Within r2SCAN, an O atom (bonded to 2 In and 1 Ga; 2.92 Å from the defect) at an O vacancy holding one H (charge +1; as H on metal; the missing O was bonded to 2 In and 2 Ga; nearest metals Ga at 2.0 Å, In at 2.1 Å, Ga at 2.3 Å, In at 2.7 Å and Ga at 3.3 Å) in In-Ga-O in the amorphous phase (In:Ga at. ratio 3:1) (remark: such values missed their lab check; a learned potential made the glass) is found to have a C_Q(¹⁷O) of 5.89 MHz and an EFG asymmetry parameter η of 0.32. Within transition-state theory on r2SCAN+rVV10, the reaction [C4H10O3P]H* + HfCl4 → [C4H10O3P]HfCl3* + HCl at a full inhibitor layer of butylphosphonic acid (bound by BuPO3H2 + OH* → PC4H10O3* + H2O; 4.5 per nm²), less one molecule per cell, on monoclinic ZrO₂(1̄11), hydroxylated (4.5 bridging OH per nm²) (1.33 nm² supercell, gas pressure 10 Pa) (remark: not checked against measurements; a chelated product may be lower; an unconfirmed saddle; the reference layer relaxed to a lower form; with estimated vibrations) is found to have a log10 of the net rate per site in s⁻¹ at 150 °C, ignoring competing reactions of -1.5, a log10 of the net rate per site in s⁻¹ at 250 °C, ignoring competing reactions of -1.3 and a log10 of the net rate per site in s⁻¹ at 350 °C, ignoring competing reactions of -1.1. Within r2SCAN+rVV10, Br/RuAl(110) with 12.0 Br atoms nm⁻² adsorbed on the originally clean surface (1.00 nm² slab cell) (remark: a rebuilt layer, which a real surface needn't reach; r2SCAN+rVV10's magnetism here may be an artefact) is found to have a pre-modification mean Bader charge, lifted surface Al bonded to 4 added Br of 1.72 e and a Bader charge after modification (mean), lifted surface Al bonded to 4 added Br of 2.37 e. Within rev-vdW-DF2//r2SCAN+rVV10, the reaction O-H* + AlMe2(OiPr) → O-AlMe(OiPr)* + CH4 (AlMe2(OiPr) = isopropoxodimethylaluminium) at a full inhibitor layer of bis(dimethylamino)dimethylsilane (bound by SiMe2(NMe2)2 + H* → SiC4H12N* + C2H7N; 2.1 per nm²) on amorphous SiO2 with 4.1 OH per nm² (1.45 nm² cell) (remark: not checked against measurements; one patch of a glass that a learned potential made; the slab has a lower form) is found to have a ΔE‡ relative to the separated reactants of 0.09 eV, a transition-state energy relative to the adsorbed state of 1.33 eV, a transition-state destabilization by the inhibitor (positive if raised), inhibited minus uninhibited surface at their respective best sites of 1.11 eV, an E(adsorbed products) − E(separated reactants) of -1.45 eV and an energy of the separated products relative to the separated reactants of -1.53 eV. Within PBE0-D3(BJ)//ωB97X-D3(BJ), the vapor-phase elimination of atomic O from SOF₃ to give SF₃ (remark: not checked against measurements) is found to have a bond dissociation energy at 0 K of 4.01 eV. Within r2SCAN+rVV10, the reaction N(surface) + 3/2 F2(g) → 3 F(surface) + 1/2 N2(g) on rearranged form of amorphous Si3N4 with F and NH, after replacing 0.9 N per nm² by 3 F each (1.16 nm² slab cell) (remark: not checked against measurements; its edge-sharing tetrahedra may be unusually reactive; one patch of a glass that a learned potential made) is found to have an average reaction energy from zero to this coverage of -12.23 eV. Within scalar-relativistic r2SCAN, an isolated Br⁰–Au⁰ atom pair (lowest electronic state found, unrestricted calculation) is found to have a ⟨S²⟩ at 1.4 Å of 0.00, a ⟨S²⟩ at 1.5 Å of 0.00, a ⟨S²⟩ at 1.6 Å of 0.00, a ⟨S²⟩ at 1.8 Å of 0.00, a ⟨S²⟩ at 2 Å of 0.00 and a ⟨S²⟩ at 2.2 Å of 0.00. Within r2SCAN ΔSCF on r2SCAN+rVV10 geometries, a C atom (in C10H24N3W; bonded to N and 3 C; one of 2 alike) of reacted W(NtBu)2(NMe2)2 (split into C10H24N3W (on Ru) and C2H6N (on Ru)) on clean Ru(0001) (surface concentration Γ = 0.63 nm⁻²) (remark: not checked against measurements; other products may be lower) is found to have a core-level C 1s binding-energy shift (relative to C bonded to N and 3 C in gaseous W(NtBu)2(NMe2)2, after adding the adsorbate-free surface's work function) of -0.02 eV, an initial-state part of the C 1s shift (relative to C bonded to N and 3 C in gaseous W(NtBu)2(NMe2)2, after adding the adsorbate-free surface's work function) of 1.81 eV and a final-state (screening) part of the C 1s shift (relative to C bonded to N and 3 C in gaseous W(NtBu)2(NMe2)2, after adding the adsorbate-free surface's work function) of -1.83 eV. the CH adlayer on the Si-terminated RhSi(011) surface (MnP-type structure, axes b < a < c) (slab cell with a surface area of 1.58 nm²) was studied in rev-vdW-DF2 (remark: the surface itself rearranges), where its work function for an areal density of 10.1 adsorbates per nm² equals 4.34 eV, its average net Bader charge on each adsorbate at 10.1 nm^-2 equals -1.27 e, its work function for an areal density of 10.7 adsorbates per nm² equals 4.22 eV, its average net Bader charge on each adsorbate at 10.7 nm^-2 equals -1.28 e, its work function for an areal density of 11.4 adsorbates per nm² equals 4.16 eV and its average net Bader charge on each adsorbate at 11.4 nm^-2 equals -1.25 e. Within r2SCAN, a freestanding 3.05-nm-thick (110)-oriented thin film of cubic Nb (Im3̄m, no. 229) (13 monolayers) is found to have an optimized spacing between layers 1 and 2, counted from the top surface of 2.242 Å, an optimized spacing between layers 2 and 3, counted from the top surface of 2.351 Å and an optimized spacing between layers 3 and 4, counted from the top surface of 2.335 Å. Within r2SCAN, monoclinic P21/c HfO₂ doped with 12.5% Ce on the cation sites (epitaxially strained to the (111) plane of the polar phase at 0% biaxial strain, in its own lowest-energy orientation, single Hf₂₈Ce₄O₆₄ SQS) (remark: not checked against measurements; the monoclinic phase is strongly distorted) is found to have a mean strain-clamped static permittivity, electronic plus ionic of 33.4, a strain-clamped static permittivity along the film normal, long axis at ~55° and twofold axis at ~55° to the normal, normal within its acute angle of 26.6, an average ion-clamped dielectric constant ε_∞ of 4.82, a lowest principal low-frequency permittivity at constant strain, electronic plus ionic of 18.3, an intermediate principal clamped static permittivity ε^S of 26.2 and a highest principal component of the static clamped-strain permittivity of 55.5. A Mgᵢ center in C40 MoSi₂ was studied in r2SCAN (remark: the guest may have taken a host atom's site; this charge state isn't settled; may be far off, from a poor partition), where its Bader charge on Mg for defect charge state q = 0 equals 1.57 e.